Calculated properties

α-quartz silica, Be_Si, charge -1, spin 1/2, about C1 symmetry, nucleus: O with 1 Si at 1.62 Å and 1 Be at 1.64 Å, 2.27 Å from the atom with the most spin by hybrid DFT (HSE06) → principal ¹⁷O hyperfine value (smallest in size) 13.3 MHz, principal ¹⁷O hyperfine value (middle in size) 13.9 MHz, principal ¹⁷O hyperfine value (largest in size) -211 MHz, core-polarization part of the isotropic ¹⁷O hyperfine coupling 62.4 MHz